Simulation summary

We ran DFT (r2SCAN) on ScAuAg(110) (I4mm) (12.4 Å slab) and found that its calculated band gap is 0.00 eV.

When Co2GaSn3 (Fmm2) is calculated with DFT (LDA), the density of states within about 0.4 eV of the Fermi level is 0.724 states/eV per atom.

When the point defect Va_Mn^{×} in MnB2 (P6/mmm) (24-atom supercell, Mn-rich conditions) is calculated with DFT (LDA) (remark: doubtful: it includes the strain energy of another functional's geometry), the formation energy is 1.66 eV.

When the (010) surface of RuCo4Ni (Amm2) (7.5 Å film) is calculated with hybrid DFT (HSE06), the net magnetic moment is 1.73 μB/atom.

When the point defect Hg_Al (site 3 of 3) in La2CoAl8 (Cmmm) (sublattice concentration 1/24) is calculated with hybrid DFT (HSE06), the density of states within about 0.4 eV of the Fermi level is 0.278 states/eV per atom.

We ran hybrid DFT (HSE06) on MgB(11-20) (R-3m) (9.4 Å slab) (remark: doubtful: it includes the strain energy of another functional's geometry) and found that its surface energy is 1.74 J/m2.

We ran HSEsol on Y2ScInN4(100) (Pmm2) (11.9 Å slab) and found that its calculated smallest direct gap is 2.218 eV.

We ran HSE06+D3(BJ) on the point defect Ti_Bi (site 2 of 3) in Bi3InSe6 (Cm) (sublattice concentration 1/9) (remark: doubtful: it includes the strain energy of another functional's geometry) and found that its substitution energy is -2.05 eV.